First-principles data

CoCp2 adsorbed on a free monolayer of WSe2, coverage 0.66 per nm², intact | r2SCAN+rVV10 (remark: the gap nearly closes, so it's sensitive to the cell and method) | shortest nonbonded distance from H of the adsorbed species to Se of the substrate surface 2.97 Å | largest change in cobalt-carbon bond length on adsorption -0.074 Å | largest change in carbon-carbon bond length on adsorption 0.033 Å